Calculated properties

At the PBE+D3 level, In2Al5Sb7 [I-4m2] (remark: doubtful) shows a mean electron effective mass of 0.06 electron masses.
At the DFT (PBEsol) level, monoclinic TaNbO$_5$ [P2/m] (-0.5% (100) biaxial strain) (remark: doubtful) shows a mean electron effective mass of 0.71 electron masses.
According to vdW-DF-cx, rhombohedral CuAlAsCl [R3m] has a mean electron effective mass of 0.20 electron masses.
At the optB88-vdW level, Sc2GaAlSe6 [Cm] shows a mean electron effective mass of 0.32 electron masses.